{"formula": "organosilicate glass (SiCOH) with one methyl group to three Si (modelled as Si30C10O55H30)", "case": "reaction Si-CH3 + H2O → Si-OH + CH4 of one molecule with one Si-CH3 bond, at one 1.83 Å bond picked for a low transition state, with the attacked Si bonded to 3 O and 1 C, and the leaving C to 3 H and 1 Si at angles of 109°, 111° and 113° to the bond", "xc": "rev-vdW-DF2 on r²SCAN+rVV10 geometries", "remark": "barely checked against measurements; the glass is a bond-switching model; probably about 0.2 eV too low, to judge by coupled cluster on molecules", "saddle-point energy (isolated molecule + pristine glass taken as zero) [eV]": 1.38, "reaction barrier measured from the molecule's most stable state beside the bond [eV]": 1.66}
{"formula": "the gas-phase dissociative electron attachment e⁻ + Pb(OH)2 → Pb(OH)⁻ + OH", "xc": "PBE0-D3(BJ)//ωB97X-D3(BJ)", "remark": "not checked against measurements", "minimum energy thermochemically required for the reaction at 0 K [eV]": 2.48}